DFT results

The reaction Zn-O + CH3OH → Zn-OCH3 + H-O of one molecule with one Zn-O bond in amorphous InGaZnO4 (at one 2.05 Å bond picked for a low transition state, with the attacked Zn bonded to 4 O, and the leaving O to 2 Ga and 2 Zn at angles of 99°, 113° and 126° to the bond, in the product) was studied in r²SCAN+rVV10 (remark: a learned potential made the glass; other bonds change too; the molecule falls apart with no barrier), where its Zn(attacked)–O(leaving) distance equals 3.06 Å, its interatomic distance from the attacked Zn center to the O of the reacting molecule equals 1.88 Å, its distance of the transferred hydrogen atom from the molecule's oxygen atom equals 1.54 Å and its O(leaving)–H(transferred) distance equals 1.01 Å.